First-principles data

With r²SCAN, we obtain for LiLuO2 (lithium lutetium oxide) (space group No. 62) a formation energy of -3.18 eV per atom.
Calculations on IrTe3 (space group R-3c) with rev-vdW-DF2 yield a formation energy of -0.19 eV per atom.
With r2SCAN+rVV10, we obtain for zinc thioaluminate (space group No. 160) a formation energy of -1.09 eV per atom.
Calculations on O2Te3Th2 (space group No. 99) with r2SCAN+rVV10 yield a formation energy of -2.26 eV per atom.
Calculations on I3P12Y (space group No. 2) with r2SCAN+rVV10 yield a formation energy of -0.38 eV per atom.
Calculations on Rb2LiCoF6 (rubidium lithium cobalt fluoride) (space group No. 225) with r2SCAN+U yield a formation energy of -2.78 eV per atom.
Calculations on RbTl2In2Br5 (rubidium thallium indium bromide) (space group No. 3) with r2SCAN+rVV10 yield a formation energy of -1.06 eV per atom.
With r2SCAN+rVV10, we obtain for PdPtTe2 (space group P-3m1) a formation energy of -0.29 eV per atom.
With r²SCAN, we obtain for rhodium(III) oxide (space group No. 61) a formation energy of -0.89 eV per atom. In the lab, Rh2O3 (phase not stated) shows a formation enthalpy of -383 kJ/mol (298 K).
Calculations on Mn3AgAu intermetallic (space group No. 107) with r²SCAN yield a formation energy of -0.17 eV per atom.
With HSE06+D3, we obtain for lutetium chloride (space group No. 194) a formation energy of -2.41 eV per atom. In experiments on LuCl3 (γ), the formation enthalpy is -227.9 kcal/mol (298 K).
With HSE, we obtain for tellurium dioxide (space group No. 171) a formation energy of -0.85 eV per atom. In the lab, TeO2 (P41212) shows a formation enthalpy of -77.69 kcal/mol (298 K).